BaSrCuGa [R3m]
functional: r2SCAN+rVV10
free-carrier plasma frequency: 2.53 eV
root-mean-square Fermi velocity: 3.28 ×10⁵ m/s
λ × ρ$_0$: 32.6 ×10⁻¹⁶ Ω m²
lowest Drude plasma frequency: 1.88 eV
maximum plasma frequency: 2.80 eV
electrical resistivity times electron mean free path (ρ·λ) for transport along the best axis: 27.8 ×10⁻¹⁶ Ω m²

LiAg$_5$Cl$_8$ [I$\bar{4}$]
functional: r2SCAN
E$_{form}$: -0.8 eV/atom

La$_4$Bi$_2$S$_9$ [Pnma]
functional: r2SCAN+rVV10
avg. Bader vol. (La): 20.8 Å³
avg. Bader vol. (Bi): 21.6 Å³
avg. Bader vol. (S): 27.0 Å³

Ba$_3$Hf$_2$Se$_7$ [I4/mmm]
functional: r2SCAN + spin-orbit coupling
valence-band spin splitting: 0.00 meV
valence-band spin-splitting coefficient α: 0.00 eV Å
conduction band spin-splitting energy: 0.00 meV
k-linear conduction-band spin-splitting coefficient: 0.00 eV Å

Zr$_5$MoRu$_4$ [P4/mmm]
functional: r2SCAN
Zr 4d electron count per atom (filled states): 2.9
occupied Zr 4d band center relative to the Fermi level: -2.50 eV
Mo 4d electron count per atom (filled states): 5.4
occupied Mo 4d band center relative to the Fermi level: -1.52 eV
Ru 4d electron count per atom (filled states): 7.4
occupied Ru 4d band center relative to the Fermi level: -2.55 eV

Na$_{10}$Be$_4$Si$_4$O$_{17}$ [P$\bar{4}$3m]
functional: r2SCAN
C$_{11}$: 135 GPa
C$_{12}$: 46.1 GPa
C$_{44}$: 36.1 GPa

Hf$_4$AuIn [P4/mmm]
functional: r2SCAN
bulk modulus: 117 GPa

SrEuTe$_2$ [R$\bar{3}$m]
functional: HSE06
calculated minimum direct band gap: 1.75 eV

Ba$_2$La$_2$O$_5$ [Pnma]
functional: r2SCAN
electron band mass: 0.61 m_0

Co2FeF6 [C2/m]
functional: r2SCAN+U
effective mass of holes in the [10$\bar{1}$] direction: 19 m_0
m*$_h$,b: 20 m_0

cubic lead(II) zirconate [Pm$\bar{3}$m]
functional: r2SCAN shifted to the HSE06 gap
static refractive index n(0): 2.40
high-frequency dielectric constant: 5.77
n at 589 nm: 2.51
Abbe's number: 18
lowest photon energy with direct absorption coefficient α$_{dir}$ ≥ 1 μm⁻¹: 3.50 eV
calculated onset–gap separation (E$_{onset}$ − E$_{gap}$): 0.01 eV
measured: PbZrO3 (Pbam): refractive index = 2.16 (at 589 nm, least principal value), electronic permittivity = 4.8

ZrTaMn$_2$ [P4/mmm]
functional: r2SCAN
avg. Bader vol. (Zr): 13.9 Å³
avg. Bader vol. (Ta): 15.3 Å³
avg. Bader vol. (Mn): 15.6 Å³